ωB97X-D3(BJ) predicts that gaseous PH2(NiPr2) (name: (diisopropylamino)phosphine) has a center-to-ligand P-H separation of 1.425 Å, a d(P–N) of 1.683 Å, a H–P–H angle of 93 deg and a θ(H–P–N) of 103 deg. ωB97X-D3(BJ) predicts that the oxidative addition reaction Rh(Me-amd)(CO)2(g) + PH3(g) → RhH(Me-amd)(PH2)(CO)2(g) (Me-amd: N,N'-dimethylacetamidinate) has an interatomic distance of the former P–H bond in the product of 2.74 Å, a Mayer bond order (MBO) of the cleaved P–H bond in the product of 0.04, a distance between the newly bonded Rh and P atoms in the product of 2.36 Å, a MBO of the newly formed Rh–P bond in the product of 0.92, a distance between the newly bonded Rh and H atoms in the product of 1.56 Å and a MBO of the newly formed Rh–H bond in the product of 0.86.